DFT results

- WSiC2 (11-20) surface in R3m, 4.7 Å film: PET-MAD-S 1.6 (machine-learned potential) surface energy 2.35 J/m²
- Sn4P3 (10-11) surface in R-3m, 10.4 Å film: PET-OMat-S (machine-learned potential) surface energy 0.48 J/m²
- 3C-GaP (110) surface, 5.8 Å film: PBEsol+D3(BJ) surface energy 1.20 J/m² [expt.: surface energy = 1.9 J/m² (zinc-blende, (110) face)]
- Rh in Fm-3m, (001) surface, 17.2 Å film: PET-MAD-S 1.6 (machine-learned potential) surface energy 2.61 J/m²
- NiCu5 (110) surface in P4/mmm, 7.1 Å film: rSCAN (remark: doubtful: it includes the strain energy of another functional's geometry) surface energy 1.85 J/m²
- fcc Ti (111) surface, 14.2 Å film: PBE surface energy 1.83 J/m² [expt.: Ti (P63/mmc): mean surface energy = 1.7 J/m²]
- ordered Hf0.25Zr0.75N (11-20) surface in P-6m2, 7.9 Å film: PBEsol surface energy 2.82 J/m²
- AcH2 (111) surface in Fm-3m, 6.7 Å film: MACE-MPA-0 (machine-learned potential) surface energy 0.55 J/m²
- hexagonal CdS (10-10) surface, 7.1 Å film: r2SCAN+D4 surface energy 0.50 J/m²
- wurtzite InAs (11-20) surface in P63mc, 6.4 Å film: PET-OMAD-S (machine-learned potential) surface energy 0.50 J/m² [expt.: InAs (F-43m): surface energy = 0.43 J/m² (single crystal, (110) face, indentation)]
- TaWMo (100) surface in I4mm, 6.4 Å film: r2SCAN+rVV10 surface energy 4.14 J/m²
- chalcopyrite CuAlSe2 (110) surface, 8.0 Å film: PET-OMAD-S (machine-learned potential) surface energy 0.43 J/m²
- α-quartz SiO2 in P3121, (0001) surface, 5.5 Å film: PBE surface energy 2.20 J/m² [expt.: SiO2 (quartz, P3121): mean surface energy = 0.78 J/m² (powder)]
- WGeSi (010) surface in Cm, 6.9 Å film: MACE-MPA-0 (machine-learned potential) surface energy 1.54 J/m²
- ZrTaC2 (11-20) surface in R-3m, 9.6 Å film: PET-OMat-S (machine-learned potential) surface energy 3.05 J/m²
- ordered CdS0.2Te0.8 (11-20) surface in R3m, 4.5 Å film: PET-OMat-S (machine-learned potential) surface energy 0.15 J/m²
- B2 ScAl in Pm-3m, (110) surface, 11.8 Å film: SevenNet-l3i5 (machine-learned potential) surface energy 1.07 J/m²
- NaCuSe (100) surface in P4/nmm, 6.0 Å film: SevenNet-l3i5 (machine-learned potential) surface energy 0.28 J/m²
- ordered MgS0.75Te0.25 (11-20) surface in P3m1, 6.2 Å film: PBEsol surface energy 0.48 J/m²
- ordered In0.4Ga0.6As (100) surface in C2, 13.8 Å film: PBEsol surface energy 0.83 J/m²
- CuBiOTe in P4/nmm, (100) surface, 4.0 Å film: PBEsol surface energy 0.39 J/m²
- TiCu in P-6m2, (11-20) surface, 6.6 Å film: PBEsol surface energy 1.82 J/m²
- orthorhombic MgGeN2 (100) surface in Pna21, 13.7 Å film: WC (remark: doubtful: it includes the strain energy of another functional's geometry) surface energy 1.90 J/m²
- TlSbPBr (11-20) surface in R3m, 4.0 Å film: PBEsol surface energy 0.30 J/m²
- IrCo2Ni (110) surface in Pmmm, 8.4 Å film: PBE (remark: not the ground state) surface energy 2.01 J/m²
- corundum-type In2O3 (0001) surface, 9.7 Å film: revPBE+D3(BJ) (remark: doubtful: it includes the strain energy of another functional's geometry) surface energy 1.53 J/m²
- Mo (110) surface in Im-3m, 15.7 Å film: optB86b-vdW (remark: doubtful: it includes the strain energy of another functional's geometry) surface energy 3.21 J/m² [expt.: Mo (bcc, Im-3m): mean surface energy = 2.2 J/m²]
- fcc Cu (111) surface, 6.2 Å film: PBE surface energy 1.34 J/m² [expt.: Cu (Fm-3m): mean surface energy = 1.78 J/m²]
- NiZnSn2 (10-10) surface in P-3m1, 14.4 Å film: PBEsol surface energy 0.96 J/m²
- ordered AlAs0.5Sb0.5 (100) surface in P-4m2, 10.6 Å film: PBE surface energy 0.59 J/m²
- VAl (110) surface in P4/mmm, 7.6 Å film: PBEsol (remark: doubtful: it includes the strain energy of another functional's geometry) surface energy 2.02 J/m²
- TiNbCN (110) surface in P4/mmm, 6.5 Å film: r2SCAN (remark: doubtful: it includes the strain energy of another functional's geometry) surface energy 1.36 J/m²